- CaSc₂Se₄Y [P2/m], neutral interstitial Y (Yᵢ), 32-atom simulation cell, with respect to the elemental phases: AM05 (remark: doubtful: it includes the strain energy of another functional's geometry) formation enthalpy 3.28 eV
- MoS₄Se₂Te₂W₃ [P3m1], neutral Mo vacancy defect (VMo), 48-atom simulation cell, with respect to the elemental phases: r²SCAN+D3(BJ) formation enthalpy 6.57 eV
- Ga6N5P [R3], neutral P-on-Ga antisite (site 4 of 4), 24-atom cell, from the pure elements: DFT (PBEsol) formation enthalpy 3.41 eV
- AlSiSrZn₂ [I4mm], neutral Sr vacancy defect (VSr), 25-atom simulation cell, with respect to the elemental phases: OFR2 (remark: doubtful: it includes the strain energy of another functional's geometry) formation enthalpy 3.28 eV
- Bi3Te2Se [P-3m1], neutral Se vacancy, 36-atom cell, from the pure elements: rVV10 formation enthalpy 2.00 eV
- CoLiO₄P [C2/c], neutral Li-on-P antisite (LiP), 42-atom simulation cell, with respect to the elemental phases: DFT (PBEsol) formation enthalpy 4.32 eV
- BiGaZn [F4̄3m], neutral Zn-on-Bi antisite (ZnBi), 24-atom simulation cell, with respect to the elemental phases: r2SCAN meta-GGA (remark: doubtful) formation enthalpy 0.34 eV
- AsIn₇Sb₆ [I4̄m2], neutral interstitial Sb (Sbᵢ), 28-atom simulation cell, with respect to the elemental phases: r²SCAN+SOC (remark: doubtful: it includes the strain energy of another functional's geometry) formation enthalpy 2.73 eV
- Ge₂S₃Sn₄Te₃ [Pm], neutral interstitial S (Sᵢ), 24-atom simulation cell, with respect to the elemental phases: BLYP (remark: doubtful: it includes the strain energy of another functional's geometry) formation enthalpy 1.65 eV
- AlMoO₈Sr₄ [Cmmm], neutral interstitial Al (Alᵢ), 28-atom simulation cell, with respect to the elemental phases: DFT (PBEsol) formation enthalpy 2.26 eV
- Rb2PdHg2Cl8 [C2/m], neutral Hg vacancy, 26-atom cell, from the pure elements: r2SCAN meta-GGA formation enthalpy 1.73 eV
- PtS₄Ti [P3̄m1], neutral interstitial Pt (Ptᵢ), 24-atom simulation cell, with respect to the elemental phases: r²SCAN+rVV10 (remark: doubtful: it includes the strain energy of another functional's geometry) formation enthalpy 0.92 eV